- beta-silver metavanadate (space group Cm), vanadium-site Si (Si_V), at (0.87, 0, 0.3), Wyckoff 2a: r²SCAN with HSE06 band edges number of singly occupied orbitals in the +1 charge state 0.00, number of singly occupied orbitals in the 0 charge state 1, number of singly occupied orbitals in the -1 charge state 0.00
- Zn2TeSe (space group P3m1), Te antisite on the Zn site (TeZn), Wyckoff position 1b at (1/3, 2/3, 0.47): r²SCAN+rVV10 with HSE06 band edges number of singly occupied orbitals in the +2 charge state 0.00, number of singly occupied orbitals in the +1 charge state 1, number of singly occupied orbitals in the 0 charge state 0.00, number of singly occupied orbitals in the -1 charge state 1, number of singly occupied orbitals in the -2 charge state 0.00